Computed values

compound & symmetry & method & result \\
\hline
ScNiGe & Pnma & r²SCAN & interband imaginary permittivity ε″ at 0.5 eV 46; interband imaginary permittivity ε″ at 0.75 eV 20; interband imaginary permittivity ε″ at 1 eV 20; interband imaginary permittivity ε″ at 1.25 eV 19; interband imaginary permittivity ε″ at 1.5 eV 15; interband imaginary permittivity ε″ at 2 eV 17 \\
Y6AlTe3Se2 & C2/m & r²SCAN+rVV10 & interband imaginary permittivity ε″ at 0.5 eV 29; interband imaginary permittivity ε″ at 0.75 eV 14; interband imaginary permittivity ε″ at 1 eV 15; interband imaginary permittivity ε″ at 1.25 eV 16; interband imaginary permittivity ε″ at 1.5 eV 11; interband imaginary permittivity ε″ at 2 eV 7.5 \\
Pd8SnP2 & C2/m & r²SCAN & interband imaginary permittivity ε″ at 3 eV 9.2; interband imaginary permittivity ε″ at 5 eV 6.7 \\
Ru$_5$IrGa$_6$ & Immm & r²SCAN & interband imaginary permittivity ε″ at 0.5 eV 33; interband imaginary permittivity ε″ at 0.75 eV 11; interband imaginary permittivity ε″ at 1 eV 5.3; interband imaginary permittivity ε″ at 1.25 eV 2.9; interband imaginary permittivity ε″ at 1.5 eV 2.5; interband imaginary permittivity ε″ at 2 eV 5.0 \\
TaMo$_3$B$_2$C$_2$ & Amm2 & r²SCAN & interband imaginary permittivity ε″ at 0.5 eV 75; interband imaginary permittivity ε″ at 0.75 eV 39; interband imaginary permittivity ε″ at 1 eV 33; interband imaginary permittivity ε″ at 1.25 eV 28; interband imaginary permittivity ε″ at 1.5 eV 27; interband imaginary permittivity ε″ at 2 eV 31 \\
SrPt$_4$In$_6$ & I-42m & r²SCAN & interband imaginary permittivity ε″ at 3 eV 19; interband imaginary permittivity ε″ at 5 eV 6.2 \\
BaPdAs & P-6m2 & r²SCAN+rVV10 & interband imaginary permittivity ε″ at 3 eV 4.2; interband imaginary permittivity ε″ at 5 eV 6.1 \\
HfZr$_2$Pd & P4/mmm & r²SCAN & interband imaginary permittivity ε″ at 0.5 eV 71; interband imaginary permittivity ε″ at 0.75 eV 53; interband imaginary permittivity ε″ at 1 eV 39; interband imaginary permittivity ε″ at 1.25 eV 31; interband imaginary permittivity ε″ at 1.5 eV 42; interband imaginary permittivity ε″ at 2 eV 25 \\
Zr$_5$Ge$_3$N & P6$_3$/mcm & r²SCAN & interband imaginary permittivity ε″ at 3 eV 17; interband imaginary permittivity ε″ at 5 eV 14 \\
L10 CrPt & P4/mmm & r²SCAN & interband imaginary permittivity ε″ at 0.5 eV 20; interband imaginary permittivity ε″ at 0.75 eV 34; interband imaginary permittivity ε″ at 1 eV 40; interband imaginary permittivity ε″ at 1.25 eV 41; interband imaginary permittivity ε″ at 1.5 eV 31; interband imaginary permittivity ε″ at 2 eV 19 \\
SrVCoAs$_2$ & I-4m2 & r²SCAN & interband imaginary permittivity ε″ at 3 eV 10; interband imaginary permittivity ε″ at 5 eV 8.8 \\
ScPt2Ge & P63/mmc & r²SCAN & interband imaginary permittivity ε″ at 3 eV 16; interband imaginary permittivity ε″ at 5 eV 10 \\
Rh$_3$Ir & I4/mmm & r²SCAN & interband imaginary permittivity ε″ at 3 eV 16; interband imaginary permittivity ε″ at 5 eV 3.7 \\
Ba3RhAg & P21/m & r²SCAN & interband imaginary permittivity ε″ at 3 eV 8.6; interband imaginary permittivity ε″ at 5 eV 2.3 \\
ScRh2Cu & P4/mmm & r²SCAN & interband imaginary permittivity ε″ at 3 eV 21; interband imaginary permittivity ε″ at 5 eV 9.0 \\
ZrFe$_4$B & P6/mmm & r²SCAN & interband imaginary permittivity ε″ at 3 eV 16; interband imaginary permittivity ε″ at 5 eV 8.4 \\